Computed values

Calculations on SiMe3F adsorbed on hydroxylated monoclinic HfO2(-111), with 2.3 terminal OH and 2.3 bridging OH per nm² (coverage 0.76 per nm², intact) with r2SCAN+rVV10 (remark: not checked against measurements; at best metastable, as a reacted form is lower in r2SCAN+rVV10) yield an adsorbate binding energy Eb (more negative = stronger binding) of -1.05 eV.
With r2SCAN+rVV10, we obtain for HBr adsorbed on GaN(0001), with OH on three in four of the top Ga atoms and H2O on the rest (coverage 0.95 per nm², intact) (remark: not checked against measurements; the slab has an unscreened polarization field; the surface is metastable, as it has a lower form; at best metastable, as a reacted form is lower in r2SCAN+rVV10) an adsorbate binding energy Eb (more negative = stronger binding) of -0.25 eV.
With RPA+rSE@PBEsol//r2SCAN+rVV10, we obtain for AlCl₃ on bare, buckled-dimer Si₀.₅Ge₀.₅(100) with p(2×2) periodicity (coverage 0.82 per nm², intact) (remark: not checked against measurements; one random arrangement of the alloy; counts from the monomer, though the vapour can be largely dimers) an adsorbate binding energy Eb (more negative = stronger binding) of -2.03 eV.
Calculations on SiH(NMe2)3 adsorbed on amorphous SiO2 with 4.1 OH per nm² (coverage 0.69 per nm², intact) with ωB97M-V//r2SCAN+rVV10 (remark: the same calculation in r2SCAN+rVV10 missed its lab check; one small patch, and a learned potential made the glass; the surface is metastable, as it has a lower form) yield an adsorbate binding energy Eb (more negative = stronger binding) of -1.24 eV.